Computed values

We ran transition-state theory on rev-vdW-DF2//r2SCAN+rVV10 (no better than guessing on published processes) on the initial uptake of tricarbonyl(1,3-cyclohexadiene)ruthenium after the inhibitor acetic acid (100 Pa; a full layer wherever it stays) on bare TiN(100) surface versus an amorphous SiO2 surface with 4.1 OH per nm² (precursor at 10 Pa) (remark: this method missed its lab check on sticking probabilities; first steps on ideal surfaces, not a film's selectivity; one patch of a glass that a learned potential made; the slab has a lower form; this approach missed its lab check on selectivity; uptake on TiN(100) may be too low) and found that its log₁₀ of the uptake selectivity ratio, TiN(100) over SiO2, at 150 °C is -31.2.